First-principles data

We ran a hydrogen-like model (on r²SCAN's band mass) on Mg at an interstitial site in rhombohedral HgGa4Sb4Te in R3m (remark: a hydrogen-like estimate) and found that its donor transition level below the conduction band minimum is 0.00 eV and its deepest defect transition level, from the nearer of the VBM and CBM is 0.01 eV.

We ran r2SCAN meta-GGA on triclinic Y15VSe16S16 in P1 and found that its average volume per atom is 24.3 Å³/atom.